Calculated properties

crystal & space group & functional & remark & result \\
\hline
SnZnS$_2$ & R3m & MGGAC & - & reciprocal of the direction-averaged inverse hole effective mass 0.594 m_0 \\
Sc$_2$Br$_4$ICl & Cm & sX-LDA & - & reciprocal of the direction-averaged inverse hole effective mass 1.284 m_0 \\
Cs$_2$NaInBr$_2$Cl$_4$ & I4/mmm & r2SCAN+D3(BJ) & doubtful & reciprocal of the direction-averaged inverse hole effective mass 1.401 m_0 \\
Na2ScGaS4 & I-4 & MS-PBEl & doubtful & reciprocal of the direction-averaged inverse hole effective mass 3.613 m_0 \\
Ba$_2$ScAgO$_4$ & P4/mmm & LDA & - & reciprocal of the direction-averaged inverse hole effective mass 0.848 m_0; shear modulus (VRH average) 37.11 GPa; aggregate Young's modulus Y (VRH) 99.25 GPa; c$_{11}$ 190.2 GPa; c$_{12}$ 56.74 GPa \\
Ba$_2$GeSiN$_4$ & I-4 & PBEsol & - & reciprocal of the direction-averaged inverse hole effective mass 1.039 m_0; shear modulus (VRH average) 51.02 GPa; aggregate Young's modulus Y (VRH) 134.8 GPa; c$_{11}$ 246.4 GPa; c$_{12}$ 76.19 GPa \\
BaTiPb$_2$O$_6$ & P4mm & r²SCAN & - & reciprocal of the direction-averaged inverse hole effective mass 1.651 m_0 \\
Na$_2$In$_2$S$_3$Se & C2 & MS0 & - & reciprocal of the direction-averaged inverse hole effective mass 0.738 m_0 \\